We ran DFT-r2SCAN on the (001) surface plane of MnOs [Pmma, no. 51] and found that its γ_surf is 2.4 J/m². We ran DFT-r2SCAN on orthorhombic PdSn and found that its compression modulus is 108 GPa. We ran DFT-r2SCAN on the (100) surface of Ba4P2O [Cmce] and found that its γ_surf is 0.5 J/m². When chalcopyrite MgSiAs2 [I-42d] is calculated with Boltzmann equation in r2SCAN, the off-diagonal fraction κ_OD/κ_L at room temperature (BTE, r2SCAN) is 0.61 %, the κ_ph anisotropy ratio (max/min, 300 K, r2SCAN-BTE) is 1.02, the worst-direction phonon thermal conductivity k_ph at room temperature (Boltzmann transport, r2SCAN) is 20.92 W m⁻¹ K⁻¹, the mean phonon Γ/ω (r2SCAN, 300 K) is 0.5 % and the Tr(κ_L)/3 (r2SCAN, T = 300 K) is 21.06 W m⁻¹ K⁻¹.